Calculated properties

Li3VO4 (space group P-43m) | r2SCAN+U | mean linear thermal expansion at 300 K in the full quasi-harmonic approximation by r2SCAN+U: 15.0 10⁻⁶/K | share of the positive part of the expansion at 300 K that modes with a negative Grüneisen parameter cancel, by r2SCAN+U: 2 %